formula, space group, system, method, remark, result
orthorhombic Hf0.5Zr0.5O2(100) on amorphous Al2O3, -, "O atom (bonded to 1 Al at 1.77 Å, 1 Hf at 2.10 Å and 1 Zr at 2.10 Å; 4.8 Å from the defect's centre; 0.1 Å into the orthorhombic Hf0.5Zr0.5O2 from the interface) at interstitial O (charge -2; 3.4 Å into the amorphous Al2O3 from the interface) in a stack", r2SCAN ΔSCF on HSE06 geometries, atoms' shifts narrowly missed their lab check; one small model of the interface; the alloy is an ordered stand-in; includes a wider rearrangement of the stack; a lower structure may be missing, "O 1s core-level binding energy shift, referenced to the mean line inside orthorhombic Hf0.5Zr0.5O2 without the defect -0.30 eV"
β-Si3N4(10-10) with 4.5 NH2 and 4.5 NH per nm², -, "O atom (in O2; bonded to O; accepting an H bond from N) of reacted O3 (split into H2NO (with NH2 from the slab, with no bond to the surface) and O2 (on Si)), coverage 0.76 per nm²", HSE06 ΔSCF on r2SCAN+rVV10 geometries, "not checked against measurements; other products may be lower; less sure, as electrons probably drifted into a level that the hole pulls down", ΔBE(O 1s) relative to the O atom bonded to 2 O atoms in O3(g) -11.13 eV
amorphous 3:1:1 indium-gallium-zinc oxide, -, "O atom (neighbours Ga at 1.84 Å (which has 4 O), Ga at 1.86 Å (4 O), In at 2.13 Å (5 O); 2.41 Å from the defect) at an O vacancy (charge +2; the missing O was bonded to 2 In and 1 Ga; nearest metals Ga at 2.1 Å, In at 2.2 Å, In at 2.3 Å, In at 3.1 Å and Zn at 3.4 Å)", r2SCAN ΔSCF, "not checked against measurements; a learned potential made the glass; without the cell's charged background, about 0.2 eV higher per unit of positive charge", O 1s core-level binding energy shift relative to the O average in the defect-free film 0.61 eV
amorphous ternary oxide containing indium and zinc in a mole ratio of 5 to 1, -, "O atom (neighbours In at 2.10 Å (which has 5 O), Zn at 2.10 Å (4 O), In at 2.11 Å (6 O), In at 2.40 Å (6 O); 3.01 Å from the defect) at an O vacancy holding one H (charge +1; as H on metal; the missing O was bonded to 4 In; nearest metals In at 2.0 Å, In at 2.4 Å, In at 2.5 Å, In at 2.7 Å and Zn at 3.1 Å)", LAK ΔSCF on r2SCAN geometries, "not checked against measurements; a learned potential made the glass; without the cell's charged background, about 0.2 eV higher per unit of positive charge", O 1s core-level binding energy shift relative to the O average in the defect-free film 0.21 eV
SiO2 on the polar faces of GaN, -, O atom (bonded to 1 Si at 1.62 Å and 1 Ga at 1.82 Å with an angle of 125°; 2.7 Å from the defect's centre; 1.0 Å into the amorphous SiO2 from the interface at the Ga face (0001) of GaN) at an O vacancy (charge 0; 0.7 Å into the amorphous SiO2 from the interface at the Ga face (0001) of GaN) in a stack, r2SCAN ΔSCF on HSE06 geometries, atoms' shifts narrowly missed their lab check; one small model of the interface, E_B − ⟨E_B⟩ for O 1s (average taken inside the amorphous SiO2 without the defect) -1.73 eV
monoclinic ZrO2(010) between TiN(001) electrodes with 5.5 more O per nm², -, O atom (bonded to 3 Zr at 2.10 to 2.26 Å and 1 Y at 2.25 Å; bonded to the added Y; 4.5 Å into the monoclinic ZrO2(010) from the electrode's outer plane) at Y on Zr's site (2.9 Å into the monoclinic ZrO2(010) from the electrode's outer plane) in a stack, PBEsol ΔSCF on r2SCAN geometries, atoms' shifts narrowly missed their lab check; one small model of the interface; the shift's zero is unsure by a few tenths of an eV, "O 1s XPS chemical shift relative to the average binding energy 3–5.5 Å from the metal electrode in defect-free monoclinic ZrO2(010) 0.20 eV; O 1s binding energy shift due to initial-state effects, taking as reference the mean line 3 to 5.5 Å from the metal in the defect-free monoclinic ZrO2(010) film 0.08 eV; final-state (screening) component of the O 1s binding-energy shift with respect to the mean peak position 3–5.5 Å from the metal in monoclinic ZrO2(010) without the defect 0.12 eV"
fluorinated (001) surface of monoclinic HfO2 with a bridging F coverage of 7.6 nm⁻², -, "O atom (bonded to C, and to Hf of the surface; one of 2 alike) of intact adsorbed Mo(CO)6, θ = 0.95 nm⁻²", r2SCAN ΔSCF on r2SCAN+rVV10 geometries, "not checked against measurements; one of several forms of this termination; the surface is metastable, as it has a lower form", core-level O 1s binding-energy shift relative to O bonded to C in gaseous hexacarbonylmolybdenum 0.12 eV; initial-state part of the O 1s shift (relative to O bonded to C in gaseous hexacarbonylmolybdenum) 1.14 eV; final-state (screening) part of the O 1s shift (relative to O bonded to C in gaseous hexacarbonylmolybdenum) -1.02 eV
amorphous form of Ga2O3, -, "O atom (of a hydroxyl; neighbours Ga at 1.86 Å (which has 4 O), Ga at 1.95 Å (5 O); H at 1.009 Å; 1.01 Å from the defect) at interstitial H (charge +1; as a hydroxyl; nearest metals Ga at 2.4 Å, Ga at 2.4 Å, Ga at 2.6 Å, Ga at 2.7 Å and Ga at 3.4 Å)", LAK ΔSCF on r2SCAN geometries, "a learned potential made the glass; without the cell's charged background, about 0.2 eV higher per unit of positive charge", O 1s core-level binding energy shift relative to the O average in the defect-free film 1.54 eV
amorphous ternary oxide containing indium and gallium in a mole ratio of 2 to 1, -, "O atom (neighbours Ga at 1.82 Å (which has 4 O), Ga at 1.94 Å (5 O), In at 2.16 Å (6 O)), quenched structure 5, no defects", r2SCAN ΔSCF, not checked against measurements; a learned potential made the glass, O 1s core-level binding energy shift relative to the O average in the defect-free film -0.28 eV
amorphous ternary oxide containing indium and zinc in a mole ratio of 1 to 2, -, "O atom (of a hydroxyl; neighbours Zn at 1.96 Å (which has 4 O), Zn at 2.18 Å (5 O), In at 2.28 Å (6 O); H at 1.000 Å; 1.0 Å from the defect) at interstitial H (charge -1; as a hydroxyl; nearest metals Zn at 2.5 Å, Zn at 2.7 Å, In at 2.8 Å, Zn at 2.8 Å and In at 3.1 Å)", HSE06 ΔSCF on r2SCAN geometries, "a learned potential made the glass; it may ionize in a larger cell; metals trap two of the electrons, and in HSE06 such forms are almost never as stable as charge +1; includes a lasting rearrangement of the glass; without the cell's charged background, about 0.2 eV higher per unit of positive charge", O 1s core-level binding energy shift relative to the O average in the defect-free film 1.23 eV
amorphous ternary oxide containing indium and gallium in a mole ratio of 1 to 2, -, "O atom (neighbours Ga at 1.80 Å (which has 4 O), Ga at 1.85 Å (4 O), In at 2.22 Å (6 O); 3.24 Å from the defect) at an O vacancy holding one H (charge +1; as H on metal; the missing O was bonded to 3 Ga; nearest metals Ga at 1.9 Å, Ga at 1.9 Å, Ga at 2.6 Å, In at 3.2 Å and Ga at 3.3 Å)", LAK ΔSCF on r2SCAN geometries, "not checked against measurements; a learned potential made the glass; without the cell's charged background, about 0.2 eV higher per unit of positive charge", O 1s core-level binding energy shift relative to the O average in the defect-free film 0.36 eV
amorphous 2:1:3 indium-gallium-zinc oxide, -, "O atom (neighbours Ga at 1.91 Å (which has 4 O), Zn at 1.96 Å (4 O), Zn at 2.04 Å (4 O), Zn at 2.07 Å (4 O); 2.21 Å from the defect) at an O vacancy (charge +2; the missing O was bonded to 2 Ga and 2 Zn; nearest metals Ga at 2.1 Å, Zn at 2.2 Å, Zn at 2.4 Å, Ga at 2.4 Å and Zn at 3.2 Å)", r2SCAN ΔSCF, "not checked against measurements; a learned potential made the glass; without the cell's charged background, about 0.2 eV higher per unit of positive charge", O 1s core-level binding energy shift relative to the O average in the defect-free film 0.41 eV
amorphous HfO2/amorphous InGaZn4O7 heterostructure, -, O atom (bonded to 1 Ga at 1.85 Å and 3 Zn at 2.06 to 2.18 Å; 4.9 Å from the defect's centre; 5.9 Å into the amorphous InGaZn4O7 from the other interface) at an O vacancy (charge +2; 5.5 Å into the amorphous InGaZn4O7 from the interface) in a stack, PBEsol ΔSCF on HSE06 geometries, atoms' shifts narrowly missed their lab check; one small model of the interface; includes a wider rearrangement of the stack, "E_B − ⟨E_B⟩ for O 1s (average taken inside the amorphous InGaZn4O7 without the defect) 0.51 eV; oxygen 1s chemical shift excluding final-state screening, referred to the average photoemission line inside the amorphous InGaZn4O7 film without the defect 0.44 eV; final-state contribution to the O 1s core-level shift relative to the mean line inside defect-free amorphous InGaZn4O7 0.07 eV"
amorphous HfO2/amorphous InGa3Zn2O8 heterostructure, -, O atom (bonded to 4 Hf at 2.05 to 2.80 Å; 3.6 Å from the defect's centre; 3.4 Å into the amorphous HfO2 from the interface) at an O vacancy with added 2 F (charge 0; 0.2 Å into the amorphous HfO2 from the interface) in a stack, HSE06 ΔSCF, atoms' shifts narrowly missed their lab check; one small model of the interface; includes a wider rearrangement of the stack; a lower structure may be missing, O 1s BE shift vs. the same atom without the defect -0.50 eV
HfZrO4, Pc, "Ga on Hf's site next to a vacancy of O, polar orthorhombic phase, Hf and Zr in alternate (001) planes, charge -3, on the O site with 2 Hf at 2.04 to 2.14 Å and 1 Zr at 2.17 Å, atom: O with 1 Ga at 2.05 Å and 2 Zr at 2.05 to 2.06 Å, 2.1 Å from the defect", HSE06 ΔSCF on r2SCAN geometries, such values missed their lab check, ΔE_B(O 1s) relative to the same site in the perfect lattice -0.82 eV; O 1s binding energy minus its site-averaged value in the defect-free lattice -1.05 eV
amorphous 1:4:1 indium-gallium-zinc oxide, -, "O atom (neighbours Ga at 1.85 Å (which has 4 O), Zn at 1.98 Å (4 O), In at 2.11 Å (6 O); 2.54 Å from the defect) at an O vacancy holding one H (charge +1; as H on metal; the missing O was bonded to 2 Ga and 1 Zn; nearest metals Ga at 1.9 Å, Ga at 1.9 Å, Zn at 2.3 Å, Zn at 3.6 Å and Zn at 3.7 Å)", HSE06 ΔSCF on r2SCAN geometries, "not checked against measurements; a learned potential made the glass; without the cell's charged background, about 0.2 eV higher per unit of positive charge", O 1s core-level binding energy shift relative to the O average in the defect-free film -0.32 eV
amorphous ternary oxide containing gallium and zinc in a mole ratio of 5 to 1, -, "O atom (neighbours Ga at 1.87 Å (which has 4 O), Ga at 1.88 Å (4 O), Zn at 1.93 Å (4 O); 2.53 Å from the defect) at an O vacancy (charge 0; the missing O was bonded to 2 Ga and 1 Zn; nearest metals Ga at 1.6 Å, Ga at 1.6 Å, Zn at 2.3 Å, Ga at 2.9 Å and Ga at 3.2 Å)", LAK ΔSCF on r2SCAN geometries, not checked against measurements; a learned potential made the glass, O 1s core-level binding energy shift relative to the O average in the defect-free film 0.31 eV
HfO2/SiO2 on Si(001), -, O atom (bonded to 1 Si at 1.62 Å and 1 Al at 1.70 Å with an angle of 136°; bonded to the added Al; at the Si/SiO2 interface at the channel's upper face) at a Si dangling bond (backed by two Si and one O) with Al in place of the Si (charge 0; 0.7 Å into the Si from the Si/SiO2 interface at the channel's upper face) in a stack, HSE06 ΔSCF, atoms' shifts narrowly missed their lab check; one small model of the interface, O 1s BE shift vs. the same atom without the defect -0.63 eV
amorphous Al2O3/amorphous InGaZnO4 heterostructure, -, O atom (bonded to 3 Al at 1.78 to 1.84 Å; 2.4 Å from the defect's centre; 5.3 Å into the amorphous Al2O3 from the other interface) at an O vacancy (charge 0; 5.1 Å into the amorphous Al2O3 from the interface) in a stack, r2SCAN ΔSCF on HSE06 geometries, atoms' shifts narrowly missed their lab check; one small model of the interface, E_B − ⟨E_B⟩ for O 1s (average taken inside the amorphous Al2O3 without the defect) 0.06 eV
amorphous 10:1:1 indium-gallium-zinc oxide, -, "O atom (neighbours Ga at 1.88 Å (which has 4 O), Zn at 1.97 Å (4 O), In at 2.22 Å (5 O), In at 2.33 Å (5 O); 2.85 Å from the defect) at interstitial H (charge -1; as H on metal; nearest metals In at 1.8 Å, Zn at 2.7 Å, In at 2.9 Å, In at 3.3 Å and Ga at 3.3 Å)", HSE06 ΔSCF on r2SCAN geometries, "not checked against measurements; a learned potential made the glass; the structure isn't a minimum in HSE06; usually not the lowest form at this charge; without the cell's charged background, about 0.2 eV higher per unit of positive charge", O 1s core-level binding energy shift relative to the O average in the defect-free film 0.52 eV
amorphous In-Zn oxide (In:Zn = 1:3), -, "O atom (neighbours Zn at 1.94 Å (which has 4 O), Zn at 2.00 Å (3 O), Zn at 2.00 Å (4 O), Zn at 2.13 Å (4 O); 2.59 Å from the defect) at an O vacancy (charge 0; the missing O was bonded to 4 Zn; nearest metals Zn at 1.6 Å, Zn at 1.8 Å, Zn at 1.9 Å, Zn at 2.1 Å and Zn at 3.5 Å)", LAK ΔSCF on r2SCAN geometries, not checked against measurements; a learned potential made the glass, O 1s core-level binding energy shift relative to the O average in the defect-free film 0.22 eV
SiO2 on Si0.5Ge0.5(001) strained to Si, -, O atom (bonded to 2 Si at 1.60 to 1.70 Å with an angle of 132°; 3.4 Å from the defect's centre; 1.7 Å into the Si0.5Ge0.5 from the interface) at interstitial H (charge -1; 3.3 Å into the Si0.5Ge0.5 from the interface) in a stack, HSE06 ΔSCF, atoms' shifts narrowly missed their lab check; one small model of the interface; the alloy is an ordered stand-in; includes this model's interface dipole, E_B − ⟨E_B⟩ for O 1s (average taken inside the amorphous SiO2 without the defect) -2.73 eV
HfO2/SiO2 on s-Si0.5Ge0.5(001) (pseudomorphic to Si), -, O atom (bonded to 2 Si at 1.60 Å with an angle of 158°; 4.2 Å from the defect's centre; 3.0 Å into the amorphous SiO2 from the SiO2/HfO2 interface nearest the channel's upper face) at a Si dangling bond (backed by two Si and one Ge) with added F (charge 0; 0.2 Å into the amorphous SiO2 from the Si0.5Ge0.5/SiO2 interface at the channel's upper face) in a stack, PBEsol ΔSCF on HSE06 geometries, atoms' shifts narrowly missed their lab check; one small model of the interface; the alloy is an ordered stand-in, "ΔBE of O 1s (reference: mean line inside the a-SiO2 on top of the channel, defect absent) -0.10 eV; initial-state term of the O 1s binding-energy shift relative to the average line in the amorphous SiO2 on the channel's top face without the defect -0.24 eV; screening contribution to the O 1s CLS vs. the mean line in defect-free amorphous SiO2 on the upper face of the channel 0.14 eV"
amorphous In-Zn oxide (In:Zn = 1:1), -, "O atom (neighbours Zn at 1.91 Å (which has 4 O), In at 2.12 Å (5 O), In at 2.13 Å (6 O), In at 2.52 Å (4 O); 3.52 Å from the defect) at an O vacancy holding one H (charge -1; as H on metal; the missing O was bonded to 3 In; nearest metals In at 2.1 Å, In at 2.2 Å, In at 2.3 Å, Zn at 3.1 Å and Zn at 3.2 Å)", HSE06 ΔSCF on r2SCAN geometries, "not checked against measurements; a learned potential made the glass; it may ionize in a larger cell; metals trap two of the electrons, and in HSE06 such forms are almost never as stable as charge +1; without the cell's charged background, about 0.2 eV higher per unit of positive charge", O 1s core-level binding energy shift relative to the O average in the defect-free film -0.37 eV